First-principles data

crystal & symmetry & system & functional & remark & lattice thermal conductivity parallel to c (300 K) [W/m-K] \\
\hline
MgZnO2 & R-3m & +1.5% biaxial strain in the (11-20) plane & PBEsol & doubtful & 7.132 \\
Zn$_2$STe & P3m1, #156 & at 1 GPa & PBEsol & doubtful & 7.814 \\